According to CCSD(T)//ωB97X-D3(BJ), the gas-phase electron-impact dissociative ionization ClO3 + e⁻ → O⁺ + ClO2 + 2e⁻ (remark: not checked against measurements) has a thermochemical threshold energy at 0 K of 15.01 eV.